{"formula": "RbNaMgBr2Cl2", "sg": "Pmc21", "xc": "DFT (r2SCAN)", "highest principal lattice thermal conductivity (LTC) at 300 K from an r2SCAN phonon BTE calculation [W/m-K]": 1.02}